Computed values

At the r²SCAN0 level, CeMg16Si7O32 [P-43m] shows a volume of 9.6 Å³ per atom.